Calculated properties

Compound; Symmetry; System; Functional; Result; lab value
AlB2; P6/mmm; no spin; r2SCAN; "D_calc 3.18 g/cm^3; cohesive energy 5.37 eV/atom; DOS(E_F) 0.116 per eV per atom"; AlB2 (P6/mmm): density = 3.19 g/cm³ (298 K)
BiAsS3; P21/c; -; r2SCAN+rVV10; "D_calc 5.28 g/cm^3; E_hull (compound itself excluded from the hull) 16 meV atom⁻¹; cohesive energy 3.26 eV/atom"; -
Zn₄Fe₁₉O₃₂; Cm; -; r2SCAN+U; "D_calc 5.07 g/cm^3; E_hull (compound itself excluded from the hull) 42 meV atom⁻¹"; -
CaCrN₂; Fdd2; -; r2SCAN; "D_calc 3.87 g/cm^3; cohesive energy 4.72 eV/atom; DOS(E_F) 0.132 per eV per atom"; -
SbAsSe4; P21/c; -; r2SCAN+rVV10; "D_calc 5.28 g/cm^3; E_hull (compound itself excluded from the hull) 20 meV atom⁻¹; cohesive energy 2.94 eV/atom"; -
Hf₂Si₃Bi₂; P1; -; r2SCAN+rVV10; "D_calc 9.24 g/cm^3; E_hull (compound itself excluded from the hull) 78 meV atom⁻¹; cohesive energy 5.13 eV/atom; DOS(E_F) 0.34 per eV per atom"; -
WSiO₄; I4₁/a; -; r2SCAN+U; "D_calc 8.29 g/cm^3; E_hull (compound itself excluded from the hull) 267 meV atom⁻¹"; -
GaAsSe; Pbam; -; r2SCAN; "D_calc 4.80 g/cm^3; E_hull (compound itself excluded from the hull) -5 meV atom⁻¹; cohesive energy 3.24 eV/atom"; -
Co₅AlSi₂; P4/mmm; -; r2SCAN; "D_calc 7.27 g/cm^3; E_hull (compound itself excluded from the hull) 7 meV atom⁻¹; cohesive energy 4.94 eV/atom; DOS(E_F) 0.27 per eV per atom"; -
Li3IrO3; Immm; -; r2SCAN; "D_calc 6.35 g/cm^3; cohesive energy 4.42 eV/atom"; -
Mg3ScAlN4; C2/c; -; r2SCAN; "D_calc 3.18 g/cm^3; cohesive energy 4.89 eV/atom"; -
MnFeO₂(OH); P2₁/m; -; r2SCAN+U+rVV10; "D_calc 4.47 g/cm^3; E_hull (compound itself excluded from the hull) 61 meV atom⁻¹"; -
YFeInGaN4; Pca21; -; r2SCAN; "D_calc 5.81 g/cm^3; E_hull (compound itself excluded from the hull) 74 meV atom⁻¹; cohesive energy 4.79 eV/atom"; -
Cr₄CoAl₂B₄; Immm; -; r2SCAN; "D_calc 5.91 g/cm^3; cohesive energy 5.04 eV/atom; DOS(E_F) 0.339 per eV per atom"; -
In₃MoO₆; Ia-3; -; r2SCAN; "D_calc 6.91 g/cm^3; E_hull (compound itself excluded from the hull) 67 meV atom⁻¹; cohesive energy 4.79 eV/atom"; -
Co₅Ni₃; Pm-3m; -; r2SCAN; "D_calc 9.16 g/cm^3; E_hull (compound itself excluded from the hull) 36 meV atom⁻¹; cohesive energy 4.69 eV/atom; DOS(E_F) 0.97 per eV per atom"; -